zinc-blende CdS, Tiᵢ defect
functional: r²SCAN
Bader charge of the Ti atom in charge state +4: 1.80 e
Bader charge of the Ti atom in charge state +3: 1.62 e
Bader charge of the Ti atom in charge state +2: 1.35 e

B-Ta₂O₅ [C2/c], Ti_Ta defect
functional: r²SCAN
Bader charge of the Ti atom in charge state -1: 2.36 e
Bader charge of the Ti atom in charge state -2: 2.17 e

titanium adatom on free-standing single-layer 1T-PtSe₂
functional: HSE
remark: the same atoms are lower as another defect; such sites, shapes and spins missed their lab check
Bader charge on Ti (q = +1): 1.66 e
overall spin moment when the charge is 0: 0.0 μB
separation between the Ti atom and its closest neighbour, Se, for q = 0: 2.30 Å
Bader charge on Ti (q = 0): 1.66 e
overall spin moment when the charge is -1: 1 μB
separation between the Ti atom and its closest neighbour, Se, for q = -1: 2.31 Å

ZrO₂ [P4₂/nmc], Tiᵢ defect
functional: r²SCAN
remark: this charge state isn't settled
Bader charge of the Ti atom in charge state +4: 2.17 e
Bader charge of the Ti atom in charge state +2: 1.64 e
Bader charge of the Ti atom in charge state +1: 1.45 e
Bader charge of the Ti atom in charge state 0: 1.27 e

bare rutile TiO2(110), top Ti atom (originally bonded to 5 O) carrying 2 HCOO (the surface has 2 H on its O atoms), 1.15 nm² cell
functional: r2SCAN+rVV10
remark: a state may be metastable; sensitive to the slab's thickness
Bader net atomic charge (NAC) of Ti: 2.35 e
sum of the Bader charges of the ligands: -1.31 e
displacement of the Ti atom away from the surface: 0.66 Å
bond length from the Ti atom to its nearest bonded surface atom: 1.91 Å
no. of Ti-surface bonds left: 5

FeSi-type RuSi [P213], interstitial Ti
functional: r²SCAN
remark: the guest may have taken a host atom's site; may be far off, from a poor partition
Bader charge of the Ti atom in charge state +2: 1.43 e

InAl₇N₈ [Cm], Tiᵢ defect, alloy with ordered site occupancies
functional: r²SCAN
Bader charge of the Ti atom in charge state +4: 1.96 e
Bader charge of the Ti atom in charge state +3: 1.64 e
Bader charge of the Ti atom in charge state +2: 1.28 e
Bader charge of the Ti atom in charge state +1: 0.88 e

rhombohedral LaAlO₃ [R3̄c], Tiᵢ defect
functional: r²SCAN
Bader charge of the Ti atom in charge state +1: 1.27 e
Bader charge of the Ti atom in charge state 0: 1.15 e

2H-WSe2 [P63/mmc], Ti on W's site
functional: r2SCAN+rVV10
Bader charge of the Ti atom in charge state -1: 1.54 e
Bader charge of the Ti atom in charge state -2: 1.53 e

In₃AlAs₄ [P4̄3m], Tiᵢ defect, alloy with ordered site occupancies
functional: r2SCAN+rVV10
Bader charge of the Ti atom in charge state +4: 1.50 e
Bader charge of the Ti atom in charge state +3: 1.38 e
Bader charge of the Ti atom in charge state +2: 1.23 e
Bader charge of the Ti atom in charge state +1: 1.03 e

CuAu-ordered GaAlAs₂, Tiᵢ defect, alloy with ordered site occupancies
functional: r²SCAN
Bader charge of the Ti atom in charge state +2: 1.21 e
Bader charge of the Ti atom in charge state +1: 1.04 e